BN (space group F-43m), C on N's site next to S on N's site, in its lowest form at each charge | r2SCAN (remark: not checked against measurements) | relaxation volume in charge state +1 with the Fermi level at the valence band maximum 11.1 Å^3 | charge-state +1 relaxation volume, Fermi level pinned to the conduction band edge 11.6 Å^3 | minimum dE_f/dε over defect orientations for biaxial tensile strain in the (001) plane, q = +1, E_F at the VBM -454 meV/% | upper bound over defect orientations of the formation energy change per unit tensile biaxial strain in the (001) plane, charge +1, Fermi level at VBM -373 meV/% | strain derivative of the defect formation energy for uniaxial stress along [110] (tensile strain positive), charge state +1, E_F at the VBM, minimum over defect orientations -231 meV/% | maximum strain derivative of the defect formation energy over orientations, uniaxial tension along [110], charge state +1, Fermi level at the VBM -145 meV/%
rutile SnO2 (space group P42/mnm), Ca on Sn's site, in its lowest form at each charge | HSEsol (remark: not checked against measurements) | relaxation volume in charge state -2 with the Fermi level at the valence band maximum 11.8 Å^3 | charge-state -2 relaxation volume, Fermi level pinned to the conduction band edge -5.3 Å^3 | strain derivative of the defect formation energy, dE_f/dε, for biaxial tension in the (001) plane, q = -2, E_F at the VBM -189 meV/% | first derivative of the defect formation energy with respect to tensile strain, [100] uniaxial stress, q = -2, Fermi level pinned at the top of the valence band -38 meV/%
wurtzite gallium nitride, B–Sc complex (B_Ga–Sc_Ga), global-minimum configuration found for each charge state | DD-r2SCAN (remark: not checked against measurements) | defect relaxation volume for q = 0 -7.3 Å^3 | formation energy sensitivity to equibiaxial tensile strain in the (001) plane for the defect with charge 0, ∂E_form/∂ε 120 meV/% | lowest slope of formation energy vs. tensile strain among defect orientations, uniaxial stress along [100], charge 0 35 meV/% | strain derivative of the defect formation energy for uniaxial stress along [100] (tensile strain positive), charge state 0, maximum over defect orientations 51 meV/%
zinc-blende gallium arsenide, N–Sn complex (N_As–Sn_Ga), global-minimum configuration found for each charge state | DD-r2SCAN (remark: the pair may not be bound) | relaxation volume in charge state +1 with the Fermi level at the valence band maximum -16.5 Å^3 | charge-state +1 relaxation volume, Fermi level pinned to the conduction band edge 1.7 Å^3 | strain derivative of the defect formation energy, dE_f/dε, for biaxial tension in the (001) plane, q = +1, E_F at the VBM 88 meV/% | strain derivative of the defect formation energy for uniaxial stress along [110] (tensile strain positive), charge state +1, E_F at the VBM, minimum over defect orientations 41 meV/% | maximum strain derivative of the defect formation energy over orientations, uniaxial tension along [110], charge state +1, Fermi level at the VBM 46 meV/%
zinc-blende indium phosphide, Cr on the In site, global-minimum configuration found for each charge state | r2SCAN | relaxation volume in charge state -1 with the Fermi level at the valence band maximum -9.6 Å^3 | charge-state -1 relaxation volume, Fermi level pinned to the conduction band edge -23.3 Å^3 | minimum dE_f/dε over defect orientations for biaxial tensile strain in the (001) plane, q = -1, E_F at the VBM -21 meV/% | upper bound over defect orientations of the formation energy change per unit tensile biaxial strain in the (001) plane, charge -1, Fermi level at VBM 67 meV/% | strain derivative of the defect formation energy for uniaxial stress along [110] (tensile strain positive), charge state -1, E_F at the VBM, minimum over defect orientations -11 meV/% | maximum strain derivative of the defect formation energy over orientations, uniaxial tension along [110], charge state -1, Fermi level at the VBM 33 meV/%
sphalerite-type cadmium telluride, Cu on the Cd site, global-minimum configuration found for each charge state | r2SCAN (remark: not checked against measurements) | defect relaxation volume for q = 0 -23.3 Å^3 | lower bound over defect orientations of the formation energy change per unit tensile biaxial strain in the (001) plane, defect charge 0 2 meV/% | maximum dE_f/dε over defect orientations for biaxial tensile strain in the (001) plane, charge state 0 57 meV/% | lowest slope of formation energy vs. tensile strain among defect orientations, uniaxial stress along [110], charge 0 1 meV/% | strain derivative of the defect formation energy for uniaxial stress along [110] (tensile strain positive), charge state 0, maximum over defect orientations 29 meV/%
corundum (alumina), Zn–H complex (Zn_Al–H_i), global-minimum configuration found for each charge state | HSE06 (remark: not checked against measurements) | relaxation volume in charge state +1 with the Fermi level at the valence band maximum 8.8 Å^3 | charge-state +1 relaxation volume, Fermi level pinned to the conduction band edge 17.0 Å^3
hexagonal zirconium (space group No. 194), interstitial F (F_i) diffusion, at the highest-energy saddle point for 3D diffusion, F coordinated by 4 Zr | r2SCAN (remark: rough, from a coarse k-mesh) | relaxation volume ΔV_rel 11.5 Å^3
rhombohedral lanthanum aluminate (space group No. 167), Mg–Si complex (Mg_Al–Si_Al), global-minimum configuration found for each charge state | HSE06 (remark: rough, as the host's stress is far from linear; not checked against measurements) | relaxation volume in charge state +2 with the Fermi level at the valence band maximum 4.4 Å^3 | charge-state +2 relaxation volume, Fermi level pinned to the conduction band edge 1.5 Å^3
silicon-I, Se–Cl complex (Se_Si–Cl_i), global-minimum configuration found for each charge state | r2SCAN | defect relaxation volume for q = 0 22.2 Å^3 | lower bound over defect orientations of the formation energy change per unit tensile biaxial strain in the (001) plane, defect charge 0 -190 meV/% | maximum dE_f/dε over defect orientations for biaxial tensile strain in the (001) plane, charge state 0 -160 meV/% | lowest slope of formation energy vs. tensile strain among defect orientations, uniaxial stress along [110], charge 0 -193 meV/% | strain derivative of the defect formation energy for uniaxial stress along [110] (tensile strain positive), charge state 0, maximum over defect orientations 14 meV/%
cubic yttrium oxide, Al interstitial, ground-state configuration along the migration path | HSE06 (remark: a rival form or path lies close; not checked against measurements) | relaxation volume in charge state +1 with the Fermi level at the valence band maximum 9.7 Å^3 | charge-state +1 relaxation volume, Fermi level pinned to the conduction band edge 14.4 Å^3
orthorhombic hafnium oxide (space group No. 29), La–Mg complex (La_Hf–Mg_Hf), global-minimum configuration found for each charge state | r2SCAN (remark: the pair may not be bound; not checked against measurements) | relaxation volume in charge state -3 with the Fermi level at the valence band maximum 16.4 Å^3 | charge-state -3 relaxation volume, Fermi level pinned to the conduction band edge 11.0 Å^3 | strain derivative of the defect formation energy, dE_f/dε, for biaxial tension in the (001) plane, q = -3, E_F at the VBM -279 meV/% | first derivative of the defect formation energy with respect to tensile strain, [100] uniaxial stress, q = -3, Fermi level pinned at the top of the valence band -11 meV/%